formula; symmetry; case; method; remark; result
RuAl; Pm-3m; Au migration by the vacancy mechanism, starting from Au on Al's site and a vacancy of Al, whose lowest pair has Au moved to Ru's site, rich limits set by the pure elements or spontaneous vacancies, ignoring other compounds; optB86b-vdW on r²SCAN geometries; "the same calculation in r2SCAN missed its lab check; a structure wasn't relaxed in its final electronic state; the lowest pair isn't fully relaxed; a lower, disordered structure isn't counted; an upper bound; the vacancy wasn't relaxed in its final electronic state; diffusion in real samples may be far faster"; "activation energy of diffusion with equilibrium vacancies, Ru-rich 5.33 eV; activation energy of diffusion with equilibrium vacancies, Al-rich 6.59 eV"
HfC (hafnium carbide); Fm-3m, No. 225; manganese diffusing by the vacancy mechanism, at a Hf lattice site with a paired Hf vacancy, rich limits bounded by the pure elements or by spontaneously forming vacancies, no competing compounds included; PBEsol on r²SCAN geometries; "the same calculation in r2SCAN missed its lab check; a lower path may be missing; diffusion in real samples may be far faster"; "activation energy of diffusion with equilibrium vacancies, Hf-rich 11.88 eV; activation energy of diffusion with equilibrium vacancies, C-rich 10.66 eV"
CoSi2 (cobalt disilicide); Fm-3m, No. 225; potassium diffusing by the vacancy mechanism, at a Si lattice site with a paired Si vacancy, rich limits bounded by the pure elements or by spontaneously forming vacancies, no competing compounds included; RPBE on r²SCAN geometries; "the same calculation in r2SCAN missed its lab check; an upper bound; diffusion in real samples may be far faster"; "activation energy of diffusion with equilibrium vacancies, Co-rich 0.85 eV; activation energy of diffusion with equilibrium vacancies, Si-rich 1.47 eV"
Ru2Al3; I4/mmm, No. 139; cobalt diffusing by the vacancy mechanism, at an Al lattice site with a paired Al vacancy, rich limits bounded by the pure elements or by spontaneously forming vacancies, no competing compounds included; optB86b-vdW on r²SCAN geometries; "the same calculation in r2SCAN missed its lab check; an upper bound; diffusion in real samples may be far faster"; "activation energy of diffusion with equilibrium vacancies, Ru-rich 2.58 eV; activation energy of diffusion with equilibrium vacancies, Al-rich 3.70 eV"
RhAl (rhodium aluminide); Pm-3m, No. 221; potassium diffusing by the vacancy mechanism, at an Al lattice site with a paired Al vacancy, rich limits bounded by the pure elements or by spontaneously forming vacancies, no competing compounds included; optB86b-vdW on r²SCAN geometries; "the same calculation in r2SCAN missed its lab check; an upper bound; diffusion in real samples may be far faster"; "activation energy of diffusion with equilibrium vacancies, Rh-rich 1.86 eV; activation energy of diffusion with equilibrium vacancies, Al-rich 3.59 eV"
RuSi (ruthenium monosilicide); Pm-3m, No. 221; tantalum diffusing by the vacancy mechanism, at a Si lattice site with a paired Si vacancy, rich limits bounded by the pure elements or by spontaneously forming vacancies, no competing compounds included; PBEsol on r²SCAN geometries; "the same calculation in r2SCAN missed its lab check; may not be converged with the cell's size; diffusion in real samples may be far faster"; "activation energy of diffusion with equilibrium vacancies, Ru-rich 4.14 eV; activation energy of diffusion with equilibrium vacancies, Si-rich 5.06 eV"
NiSi2 (nickel disilicide); Fm-3m, No. 225; iron diffusing by the vacancy mechanism, at a Ni lattice site with a paired Ni vacancy, rich limits bounded by the pure elements or by spontaneously forming vacancies, no competing compounds included; optB86b-vdW on r²SCAN geometries; "the same calculation in r2SCAN missed its lab check; diffusion in real samples may be far faster"; "activation energy of diffusion with equilibrium vacancies, Ni-rich 6.36 eV; activation energy of diffusion with equilibrium vacancies, Si-rich 5.38 eV"
Ti2AlN; P6_3/mmc, No. 194; hafnium diffusing by the vacancy mechanism, Al-site substitutional–vacancy pair, vacancy also on the Al site; RPBE on r²SCAN geometries; "the same calculation in r2SCAN missed its lab check; an upper bound; diffusion in real samples may be far faster"; activation energy for diffusion including the vacancy formation energy relative to bulk aluminum 3.69 eV
Ta2N (ditantalum nitride); P-31m, No. 162; sodium diffusing by the vacancy mechanism, at a Ta lattice site with a paired Ta vacancy, rich limits bounded by the pure elements or by spontaneously forming vacancies, no competing compounds included; r²SCAN; "this method missed its lab check; diffusion in real samples may be far faster"; "activation energy of diffusion with equilibrium vacancies, Ta-rich 6.34 eV; activation energy of diffusion with equilibrium vacancies, N-rich 4.79 eV"
VN; P-6m2; Re migration by the vacancy mechanism, on V's site, paired with a vacancy of V, rich limits set by the pure elements or spontaneous vacancies, ignoring other compounds; optB86b-vdW on r²SCAN geometries; "the same calculation in r2SCAN missed its lab check; diffusion in real samples may be far faster"; "activation energy of diffusion with equilibrium vacancies, V-rich 7.17 eV; activation energy of diffusion with equilibrium vacancies, N-rich 4.44 eV"
TaN; P-6m2; Fe migration by the vacancy mechanism, on Ta's site, paired with a vacancy of Ta, rich limits set by the pure elements or spontaneous vacancies, ignoring other compounds; r²SCAN; "this method missed its lab check; diffusion in real samples may be far faster"; "activation energy of diffusion with equilibrium vacancies, Ta-rich 6.34 eV; activation energy of diffusion with equilibrium vacancies, N-rich 3.69 eV"
MoN (molybdenum mononitride); Pnma, No. 62; lithium diffusing by the vacancy mechanism, Mo-site substitution plus Mo vacancy, b < c < a cell convention, element-rich limits at the elemental phases or spontaneous vacancy onset, ignoring other compounds; PBEsol on r²SCAN geometries; "the same calculation in r2SCAN missed its lab check; the perfect host can distort, which makes this less sure; a structure wasn't relaxed in its final electronic state; diffusion in real samples may be far faster"; "activation energy of diffusion with equilibrium vacancies, Mo-rich 3.94 eV; activation energy of diffusion with equilibrium vacancies, N-rich 2.87 eV"
PtAl2; Fm-3m; K migration by the vacancy mechanism, on Al's site, paired with a vacancy of Al, rich limits set by the pure elements or spontaneous vacancies, ignoring other compounds; PBEsol on r²SCAN geometries; "the same calculation in r2SCAN missed its lab check; diffusion in real samples may be far faster"; "activation energy of diffusion with equilibrium vacancies, Pt-rich 1.32 eV; activation energy of diffusion with equilibrium vacancies, Al-rich 2.62 eV"
ScAl; Pm-3m, No. 221; yttrium diffusing by the vacancy mechanism, at a Sc lattice site with a paired Sc vacancy, rich limits bounded by the pure elements or by spontaneously forming vacancies, no competing compounds included; r²SCAN; "this method missed its lab check; the whole cell distorts, so it may depend on the cell's size; an upper bound; diffusion in real samples may be far faster"; "activation energy of diffusion with equilibrium vacancies, Sc-rich 2.80 eV; activation energy of diffusion with equilibrium vacancies, Al-rich 1.82 eV"
MoC (molybdenum monocarbide); P-6m2, No. 187; platinum diffusing by the vacancy mechanism, at a Mo lattice site with a paired Mo vacancy, rich limits bounded by the pure elements or by spontaneously forming vacancies, no competing compounds included; r²SCAN; "this method missed its lab check; diffusion in real samples may be far faster"; "activation energy of diffusion with equilibrium vacancies, Mo-rich 8.52 eV; activation energy of diffusion with equilibrium vacancies, C-rich 8.10 eV"
TaSi2 (tantalum disilicide); P6_222, No. 180; iridium diffusing by the vacancy mechanism, at a Ta lattice site with a paired Ta vacancy, rich limits bounded by the pure elements or by spontaneously forming vacancies, no competing compounds included; RPBE on r²SCAN geometries; "the same calculation in r2SCAN missed its lab check; an upper bound; a lower path may be missing; diffusion in real samples may be far faster"; "activation energy of diffusion with equilibrium vacancies, Ta-rich 8.18 eV; activation energy of diffusion with equilibrium vacancies, Si-rich 6.85 eV"
RuTi; Pm-3m, No. 221; manganese diffusing by the vacancy mechanism, at a Ti lattice site with a paired Ti vacancy, rich limits bounded by the pure elements or by spontaneously forming vacancies, no competing compounds included; optB86b-vdW on r²SCAN geometries; "the same calculation in r2SCAN missed its lab check; may not be converged with the cell's size; an upper bound; a lower path may be missing; diffusion in real samples may be far faster"; "activation energy of diffusion with equilibrium vacancies, Ru-rich 4.72 eV; activation energy of diffusion with equilibrium vacancies, Ti-rich 6.25 eV"
Ti (titanium); P6_3/mmc, No. 194; lithium diffusing by the vacancy mechanism, Ti-site substitutional–vacancy pair, vacancy also on the Ti site; r²SCAN; "this method missed its lab check on differences between solutes; a structure wasn't relaxed in its final electronic state"; "activation energy of diffusion with equilibrium vacancies 2.74 eV; diffusion activation energy at constant vacancy concentration 0.40 eV"
Ni2Al3; P-3m1; Ru migration by the vacancy mechanism, on Al's site, paired with a vacancy of Al, rich limits set by the pure elements or spontaneous vacancies, ignoring other compounds; optB86b-vdW on r²SCAN geometries; "the same calculation in r2SCAN missed its lab check; diffusion in real samples may be far faster"; "activation energy of diffusion with equilibrium vacancies, Ni-rich 2.89 eV; activation energy of diffusion with equilibrium vacancies, Al-rich 3.92 eV"
TiSi (titanium monosilicide); Pnma, No. 62; zinc diffusing by the vacancy mechanism, Si-site substitution plus Si vacancy, b < c < a cell convention, element-rich limits at the elemental phases or spontaneous vacancy onset, ignoring other compounds; optB86b-vdW on r²SCAN geometries; "the same calculation in r2SCAN missed its lab check; diffusion in real samples may be far faster"; "activation energy of diffusion with equilibrium vacancies, Ti-rich 4.11 eV; activation energy of diffusion with equilibrium vacancies, Si-rich 5.65 eV"
TiSi2 (titanium disilicide); Cmcm, No. 63; palladium diffusing by the vacancy mechanism, on the Ti site, paired with a V_Ti, axes a < c < b, rich limits from the pure elements or spontaneous vacancy formation, competing phases ignored; r²SCAN; "this method missed its lab check; diffusion in real samples may be far faster"; "activation energy of diffusion with equilibrium vacancies, Ti-rich 6.69 eV; activation energy of diffusion with equilibrium vacancies, Si-rich 5.28 eV"
V2AlC (vanadium aluminum carbide); P6_3/mmc, No. 194; hafnium diffusing by the vacancy mechanism, Al-site substitutional–vacancy pair, vacancy also on the Al site; RPBE on r²SCAN geometries; "the same calculation in r2SCAN missed its lab check; diffusion in real samples may be far faster"; activation energy for diffusion including the vacancy formation energy relative to bulk aluminum 3.51 eV
NiSi (nickel monosilicide); Pnma, No. 62; antimony diffusing by the vacancy mechanism, Si-site species + V_Si pair, cell setting b < a < c, chemical-potential range cut off by elemental precipitation or spontaneous vacancies, stability against other compounds not imposed; optB86b-vdW on r²SCAN geometries; "the same calculation in r2SCAN missed its lab check; an upper bound; diffusion in real samples may be far faster"; "activation energy of diffusion with equilibrium vacancies, Ni-rich 1.75 eV; activation energy of diffusion with equilibrium vacancies, Si-rich 2.73 eV"